Computed values

compound, space group, case, method, remark, result, experiment
Ca4ZnO5, No. 87, -, DFT (PBE), -, heat of formation -2.6 eV per atom, -
Al3As2Sb, P3m1, -, vdW-DF-cx, -, bulk modulus B0 63 GPa, -
CrTeO6, No. 99, -, PET-OMat-S (machine-learned potential), without LO-TO splitting, top zone-centre optical mode 1003 1/cm, -
GeSc2SeTe3, -, "sheet, +1% biaxial strain in its plane", LDA+SOC, doubtful, E_vac − EF 4.9 eV, -
Sr4GeBr4, No. 215, in the Ca4GeBr4 lattice, DFT (r2SCAN), -, computed lowest direct band-gap energy E_dir 0.600 eV, -
HfZrS3Se, No. 156, "+2% [0001] uniaxial strain, lateral dimensions fixed", PBE+D3(BJ), without LO-TO splitting, top zone-centre optical mode 330 1/cm, -
PbGe3, No. 63, -, DFT (PBE), -, softest optical mode frequency at q = 0 (negative if unstable) 30.27 1/cm, -
C, No. 166, +1% uniaxial deformation along [11-20], DFT-LDA, without LO-TO splitting, top zone-centre optical mode 1623 1/cm, "unstrained C (diamond, Fd-3m): highest zone-centre phonon = 1332 cm⁻¹ (single crystal, T2g, Raman)"
NbMoO4, No. 8, -, DFT (PBE), doubtful: it includes the strain energy of another functional's geometry, heat of formation -2.0 eV per atom, -
Ga6SbAs5, No. 156, -, MACE-MPA-0+D3(BJ) (machine-learned potential), -, softest optical mode frequency at q = 0 (negative if unstable) 33.43 1/cm, -
Bi5SbS9, -, sheet, DFT (PBEsol), -, computed band gap Eg 0.8 eV, -
Ho2Ni3Ga9, No. 63, -, DFT (PBE), 4f levels left out, "computed band gap on the k-point mesh, which may exceed the true gap (0 if below 0.1 eV) 0.00 eV", -